Q: What does r2SCAN on HSE06 geometries give for As on Hf's site in monoclinic HfO2 (space group P21/c) (charge -2, spin 1/2, about C1 symmetry, nucleus: O with 3 Hf at 2.04 to 2.14 Å, 2.86 Å from the atom with the most spin) (remark: this charge is never the stable one)?
A: The CQ(¹⁷O) is 0.89 MHz and the Voronoi atomic spin population ρ is 0.015 electrons.

Task: estimate the r2SCAN on HSE06 geometries result for a Fe_i center in low quartz (SiO2) (charge +1, spin 3/2, about C2 symmetry, nucleus: O with 2 Si at 1.64 to 1.65 Å and 1 Fe at 2.11 Å, 2.11 Å from the atom with the most spin, mean of 2 alike).
Answer: CQ(¹⁷O) -4.67 MHz and Voronoi atomic spin population ρ 0.027 electrons

Q: What does r2SCAN on HSE06 geometries give for Mg on Al's site next to a vacancy of Al in α-Al2O3 (space group R-3c) (charge -1, spin 1/2, about C1 symmetry, nucleus: O with 4 Al at 1.85 to 2.08 Å, 2.28 Å from the atom with the most spin) (remark: the ground state is unsure)?
A: The CQ(¹⁷O) is 3.37 MHz and the Voronoi atomic spin population ρ is 0.146 electrons.